r²SCAN predicts that InGa5P3Sb3 (No. 156) (at 3 GPa) has a volume change of -4.368 %.